compound; symmetry; system; method; remark; result
rhombohedral RuK4N6O12; R-3; neutral oxygen vacancy (VO) (4-fold site), simulation box of 46 atoms; r2SCAN meta-GGA; -; "average outward displacement of the defect's nearest neighbors -0.081 Å; maximum atomic displacement in the host lattice 0.184 Å"
orthorhombic ZrF4; Ccce; 2D slab, 1-layer; r2SCAN+D3(BJ); -; electron affinity χ 4.0 eV
tetragonal Sn3RhLa(100) slab; I4mm; 9.5 Å thin film; r2SCAN meta-GGA; -; electron work function 4.2 eV
D022 Al3Nb; -; mercury replacing aluminum (HgAl) (site 2 of 2), substitution level 1/27; r2SCAN+D3(BJ); doubtful: it includes the strain energy of another functional's geometry; substitutional energy 1.3 eV
Sr2Pt4Zn3Ga; P-4m2; neutral Pt-on-Zn antisite (5-fold site), 30-atom cell; r2SCAN meta-GGA; -; average DOS within approximately ±0.4 eV of the Fermi level 0.325 states/eV per atom
monoclinic VWS2Se2; Pm; -; HSE06+D3(BJ); -; highest spin moment of any atom 1.141 Bohr magnetons
rhombohedral ordered Cd0.25Hg0.75Te; R3m; -; PET-OMat-S (machine-learned potential); -; atomic volume 37 Å³ per atom
trigonal InAl5Sb6; P31m; -; r2SCAN meta-GGA; -; ΔEf -0.2 eV atom⁻¹